CuPt3Y4 [Pm] by r²SCAN -> worst-axis ρ_0λ 27.2 ×10⁻¹⁶ Ω m²
SnIn2As3 [Imm2] by r²SCAN+rVV10 -> 400–700 nm absorption cross section per volume of a sphere in water in the small-particle limit 8.8 μm²/μm³, 700–1350 nm absorption cross section per volume of a sphere in water in the small-particle limit 7.7 μm²/μm³